Calculations on As2Ta9Te16 in P1 (pair in the middle configuration) with rev-vdW-DF2 yield a DOS near EF (about ±0.4 eV) of 0.382 states/eV per atom.

With r2SCAN meta-GGA, we obtain for the point defect Cd_Ga (site 7 of 7) in Ga11Ti5 in P4mm (9.09% Cd doping) a DOS near EF (about ±0.4 eV) of 0.393 states/eV per atom.

Calculations on a neutral Mn vacancy (13-fold site) in Mn6BGe2 in P-62m (27-atom cell) with r²SCAN+rVV10 yield a DOS near EF (about ±0.4 eV) of 0.525 states/eV per atom, a DOS spin polarization near EF of -42.47 %, a total magnetic moment per cell of 53.7 μ_B and a maximum site-projected spin moment of 3.472 μ_B.

With vdW-DF2, we obtain for Ir substituting for Rh (9-fold site) in ZrRhSn in P-62c (1 in 12) a DOS near EF (about ±0.4 eV) of 0.436 states/eV per atom.

With r2SCAN meta-GGA, we obtain for Mo2SnV3 in Cmmm a DOS near EF (about ±0.4 eV) of 0.832 states/eV per atom and a mixing enthalpy with respect to Cmmm Mo5Sn and Cmmm V5Sn of -109.4 meV atom⁻¹.

With r2SCAN meta-GGA, we obtain for CoNi3B4 in Pm a DOS near EF (about ±0.4 eV) of 0.449 states/eV per atom, a VRH shear modulus G of 127.9 GPa, a polycrystalline Young's modulus (Hill) of 334.0 GPa, a mixing enthalpy with respect to Pnma CoB and Pnma NiB of 6.277 meV atom⁻¹, a Poisson's ratio (Voigt–Reuss–Hill average) of 0.306 and a longitudinal sound velocity vl (polycrystalline) of 7.875 km s⁻¹.

Calculations on a neutral Fe vacancy in Ca3FeN3 in P63/m (28-atom cell) with BEEF-vdW yield a DOS near EF (about ±0.4 eV) of 0.390 states/eV per atom, a DOS spin polarization near EF of 5.19 %, a total magnetic moment per cell of 1.228 μ_B and a maximum site-projected spin moment of 1.624 μ_B.

Calculations on the point defect Au_Mo in beta-Ge2Mo (substituted fraction x = 1/16) with HSE06 hybrid DFT yield a DOS near EF (about ±0.4 eV) of 0.154 states/eV per atom.

With DFT (PBEsol), we obtain for the point defect Nb_Ti⁰ (site 2 of 3) in C6NbTi5 in P2/m (24-atom supercell) a DOS near EF (about ±0.4 eV) of 0.250 states/eV per atom.

Calculations on the point defect Ga_Co⁰ in Co2GaY2 in P4/mbm (30-atom supercell) with HSE06 hybrid DFT yield a DOS near EF (about ±0.4 eV) of 0.489 states/eV per atom, a DOS spin polarization near EF of -12.39 %, a total magnetic moment per cell of 10.79 μ_B and a maximum site-projected spin moment of 1.731 μ_B.

With HSE06+D3(BJ), we obtain for the point defect Va_Se⁰ (site 2 of 2) in Se2V in P6_3/mmc (36-atom supercell) a DOS near EF (about ±0.4 eV) of 0.124 states/eV per atom, a DOS spin polarization near EF of 65.89 %, a total magnetic moment per cell of 14.24 μ_B and a maximum site-projected spin moment of 1.860 μ_B.

With optB88-vdW, we obtain for a neutral Pt-on-Ru antisite (6-fold site) in La8Ru3Pt2 in P-1 (26-atom cell) a DOS near EF (about ±0.4 eV) of 0.726 states/eV per atom.

With DFT (PBEsol), we obtain for CaCuMg in P31m a DOS near EF (about ±0.4 eV) of 0.616 states/eV per atom.

With r²SCAN+rVV10, we obtain for the point defect Ge_Ni⁰ (next to 2 Ni, 2 Pd and 6 Si) in Ge2Ni7PdSi6 in Pm (32-atom supercell) a DOS near EF (about ±0.4 eV) of 0.336 states/eV per atom.

With r2SCAN meta-GGA, we obtain for the point defect H_i⁰ in B2 CaPd (32-atom supercell) a DOS near EF (about ±0.4 eV) of 0.334 states/eV per atom.

Calculations on AuIr13Rh2 in Cm (closely spaced impurity pair) with DFT (PBEsol) yield a DOS near EF (about ±0.4 eV) of 0.984 states/eV per atom.